| Compound | Symmetry | Functional | Remark | net magnetic moment μ [Bohr magnetons per atom] |
|---|---|---|---|---|
| YHf5N4 | C2/m | r²SCAN | - | 0.00 |
| CaMg6Hf(BO3)6 | R-3 | r²SCAN | - | 0.00 |
| YRhIn$_2$ | Cmcm, orthorhombic | r²SCAN | - | 0.00 |
| Zr$_4$BN$_2$ | P4$_1$22, tetragonal | r²SCAN | - | 0.00 |
| Mg$_3$Ni$_2$Al$_9$ | Immm, orthorhombic | r²SCAN+rVV10 | - | 0.00 |
| Mg$_4$Al$_3$Cr$_4$AsS$_{16}$ | P2/m, monoclinic | r²SCAN | - | 0.00 |
| RaPtSi$_3$ | I4mm, tetragonal | r²SCAN | - | 0.00 |
| Cu$_2$CdSiSe$_2$S$_2$ | C2, monoclinic | r²SCAN+rVV10 | - | 0.00 |
| MoPd$_3$Pt$_3$ | P6$_3$/m, hexagonal | r²SCAN | - | 0.00 |
| La$_3$AsO$_6$ | Cmc2$_1$, orthorhombic | r²SCAN | - | 0.00 |
| AcMnO$_3$ | Pm$\bar{3}$m, cubic | r²SCAN+rVV10 | - | 0.80 |
| La$_4$PtO$_8$ | Cmmm, orthorhombic | r²SCAN+U+rVV10 | - | 0.00 |
| SmZnGe | P6$_3$/mmc, hexagonal | r²SCAN | 4f moments left out | 0.00 |
| C$_4$S$_6$ | P2$_1$/c, monoclinic | r²SCAN+rVV10 | - | 0.00 |
| Hf3GeN | Cmcm | PBEsol | - | 0.00 |
| HfZr$_{26}$P$_{27}$ | Fm$\bar{3}$m, cubic | r²SCAN | - | 0.00 |
| SrPd$_5$ | P6/mmm, hexagonal | r²SCAN+rVV10 | - | 0.00 |
| γ-orthorhombic boron | - | r²SCAN | - | 0.00 |
| Ta$_2$Mo$_3$Si | P6$_3$/mmc, hexagonal | r²SCAN+rVV10 | - | 0.00 |
| MgNi2P | Pnma | r²SCAN | - | 0.00 |
| CuAu-I ordered In$_{0.5}$Ga$_{0.5}$As | P$\bar{4}$m2, tetragonal | r²SCAN | - | 0.00 |
| CdAu$_2$SiO$_4$ | I$\bar{4}$, tetragonal | HSE06 | - | 0.00 |
| Sc$_3$GaO$_6$ | P1, triclinic | r²SCAN | - | 0.00 |
| Mn$_4$N$_3$ | P4/mmm, tetragonal | r²SCAN | - | 0.08 |
| Zr$_2$RhAu$_3$ | P4mm, tetragonal | r²SCAN | - | 0.00 |
| ordered MgTe$_{0.5}$S$_{0.5}$ | I$\bar{4}$2d, tetragonal | HSEsol | - | 0.00 |
| Fe13Ni3 | Amm2 | r²SCAN | - | 2.40 |
| TmAu | Cmcm | r²SCAN | 4f moments left out | 0.00 |
| NiIrGe$_2$ | Pmc2$_1$, orthorhombic | r²SCAN | - | 0.00 |
| Zr3Ti2Si3 | P63/mcm | PBEsol | - | 0.00 |
| Y$_2$InN | P6$_3$/mmc, hexagonal | r²SCAN | - | 0.00 |
| GdZnAl | P63/mmc | r²SCAN+rVV10 | - | 2.53 |